DFT results

We ran r²SCAN on strontium carbodiimide (SrCN2) (Pnnm) and found that its crystal density is 3.25 g/cm3, its energy relative to competing phases is -412 meV per atom and its cohesive energy (E_coh) is 5.73 eV atom⁻¹.
When ThNi2O4 (P4/nmm) is calculated with r2SCAN+U, the crystal density is 8.38 g/cm3 and the energy relative to competing phases is 139 meV per atom.
We ran r²SCAN on SrSO4 (I41/a) and found that its crystal density is 3.98 g/cm3, its energy relative to competing phases is 37 meV per atom and its cohesive energy (E_coh) is 5.07 eV atom⁻¹. In experiments on SrSO4 (Pnma), the density is 3.91 g/cm³ (298 K).
When Al16As7P9 (P2/m) is calculated with r²SCAN, the crystal density is 2.96 g/cm3 and the cohesive energy (E_coh) is 4.02 eV atom⁻¹.
We ran r²SCAN on Ru3AlGe2 (Cmmm) and found that its crystal density is 9.82 g/cm3, its energy relative to competing phases is 9 meV per atom, its cohesive energy (E_coh) is 5.47 eV atom⁻¹ and its DOS at the Fermi level is 0.26 per eV per atom.
We ran r²SCAN on BaSc8Sn2Te8 (Cmcm) and found that its crystal density is 5.46 g/cm3, its energy relative to competing phases is 45 meV per atom, its cohesive energy (E_coh) is 4.40 eV atom⁻¹ and its DOS at the Fermi level is 0.25 per eV per atom.
When Pt4Rh (I4/m) is calculated with r²SCAN, the crystal density is 19.48 g/cm3, the energy relative to competing phases is 0 meV per atom, the cohesive energy (E_coh) is 5.65 eV atom⁻¹ and the DOS at the Fermi level is 1.26 per eV per atom.
When Mg2Zn2PBr5 (P21/m) is calculated with r²SCAN, the crystal density is 4.03 g/cm3, the energy relative to competing phases is 52 meV per atom and the cohesive energy (E_coh) is 2.85 eV atom⁻¹.
When SnMg2Se2I2 (R-3m) is calculated with r2SCAN+rVV10, the crystal density is 4.88 g/cm3, the energy relative to competing phases is 49 meV per atom and the cohesive energy (E_coh) is 3.23 eV atom⁻¹.
We ran r2SCAN+rVV10 on SnSr3Te4 (R3m) and found that its crystal density is 5.07 g/cm3, its energy relative to competing phases is 13 meV per atom and its cohesive energy (E_coh) is 4.00 eV atom⁻¹.
We ran r²SCAN on pyrochlore Mn2Lu2O7 and found that its crystal density is 8.08 g/cm3, its energy relative to competing phases is -81 meV per atom and its cohesive energy (E_coh) is 6.11 eV atom⁻¹.
We ran r²SCAN on Ir5Si4 (P4/m) and found that its crystal density is 14.42 g/cm3, its energy relative to competing phases is 271 meV per atom, its cohesive energy (E_coh) is 6.46 eV atom⁻¹ and its DOS at the Fermi level is 0.30 per eV per atom.
When Nb2ZrCl6 (P-1) is calculated with r2SCAN+rVV10, the crystal density is 4.07 g/cm3, the energy relative to competing phases is 35 meV per atom and the cohesive energy (E_coh) is 4.70 eV atom⁻¹.
We ran r2SCAN+rVV10 on IrIn31Sb32 (Cm) and found that its crystal density is 5.80 g/cm3, its energy relative to competing phases is 65 meV per atom, its cohesive energy (E_coh) is 2.94 eV atom⁻¹ and its DOS at the Fermi level is 0.10 per eV per atom.
We ran r²SCAN on beryllium monoxide (BeO) (Pm-3n) and found that its crystal density is 2.48 g/cm3, its energy relative to competing phases is 112 meV per atom and its cohesive energy (E_coh) is 6.16 eV atom⁻¹. As measured, BeO (P63mc) has a cohesive energy of 6.07 eV per atom. As measured, BeO (wurtzite, P63mc) has a density of 3.01 g/cm³ (X-ray density).
We ran r²SCAN on KP4N7 (Pnma) and found that its crystal density is 3.07 g/cm3, its energy relative to competing phases is -33 meV per atom and its cohesive energy (E_coh) is 4.64 eV atom⁻¹.
When Ge2TeSe3 (Cmm2) is calculated with r2SCAN+rVV10, the crystal density is 5.08 g/cm3, the energy relative to competing phases is 62 meV per atom and the cohesive energy (E_coh) is 3.30 eV atom⁻¹.
When carbonyl sulphide (COS) (R3m) is calculated with r2SCAN+rVV10, the crystal density is 1.64 g/cm3, the energy relative to competing phases is 162 meV per atom and the cohesive energy (E_coh) is 5.07 eV atom⁻¹.
When RhRu (Pmma) is calculated with r²SCAN, the crystal density is 12.46 g/cm3, the energy relative to competing phases is 38 meV per atom, the cohesive energy (E_coh) is 5.84 eV atom⁻¹ and the DOS at the Fermi level is 1.08 per eV per atom.
When Sn6Fe4Mn2Zr (Cmmm) is calculated with r²SCAN, the crystal density is 8.29 g/cm3, the energy relative to competing phases is 21 meV per atom, the cohesive energy (E_coh) is 3.97 eV atom⁻¹ and the DOS at the Fermi level is 0.46 per eV per atom.
When SrBa5O6 (C2/m) is calculated with r²SCAN, the crystal density is 5.85 g/cm3, the energy relative to competing phases is 13 meV per atom and the cohesive energy (E_coh) is 5.20 eV atom⁻¹.
When magnesium difluoride (MgF2) (I4_1/amd) is calculated with GGA-PBEsol, the crystal density is 2.83 g/cm3 and the energy relative to competing phases is 32 meV per atom. In experiments on MgF2 (sellaite, P42/mnm), the density is 3.148 g/cm³.
We ran r2SCAN+rVV10 on Al5Ag3S9 (C2) and found that its crystal density is 3.46 g/cm3, its energy relative to competing phases is 58 meV per atom and its cohesive energy (E_coh) is 4.24 eV atom⁻¹.
We ran r²SCAN on TiCoNaO4 (P2_1/m) and found that its crystal density is 4.04 g/cm3, its energy relative to competing phases is 23 meV per atom and its cohesive energy (E_coh) is 5.45 eV atom⁻¹.
When NdB3C3 (R-3c) is calculated with r²SCAN, the crystal density is 4.14 g/cm3 and the DOS at the Fermi level is 0.157 per eV per atom.
When RuSc6NaI12 (P1) is calculated with r2SCAN+rVV10, the crystal density is 4.77 g/cm3, the energy relative to competing phases is 32 meV per atom and the cohesive energy (E_coh) is 3.80 eV atom⁻¹.
When Co3MnB2 (Fmm2) is calculated with r²SCAN, the crystal density is 7.90 g/cm3, the energy relative to competing phases is 19 meV per atom, the cohesive energy (E_coh) is 5.21 eV atom⁻¹ and the DOS at the Fermi level is 0.51 per eV per atom.
We ran r2SCAN+rVV10 on TiMgK2O4 (Pca2_1) and found that its crystal density is 2.83 g/cm3, its energy relative to competing phases is 45 meV per atom and its cohesive energy (E_coh) is 5.23 eV atom⁻¹.
We ran r²SCAN on NaCa12BiSn4Te18 (P4/mmm) and found that its crystal density is 4.92 g/cm3, its energy relative to competing phases is 22 meV per atom and its cohesive energy (E_coh) is 3.68 eV atom⁻¹.
We ran r²SCAN on ReZnBiO6 (P2_12_12) and found that its crystal density is 7.42 g/cm3, its energy relative to competing phases is 76 meV per atom and its cohesive energy (E_coh) is 4.71 eV atom⁻¹.
We ran r2SCAN+rVV10 on silver thioaluminate (AgAlS2) (Pna2_1) (nonmagnetic calculation) and found that its crystal density is 3.93 g/cm3 and its cohesive energy (E_coh) is 4.16 eV atom⁻¹. As measured, AgAlS2 (chalcopyrite, I-42d) has a density of 3.94 g/cm³.
We ran r²SCAN on Bi7BeCuPd15 (P1) and found that its crystal density is 12.02 g/cm3, its energy relative to competing phases is 86 meV per atom, its cohesive energy (E_coh) is 3.75 eV atom⁻¹ and its DOS at the Fermi level is 0.36 per eV per atom.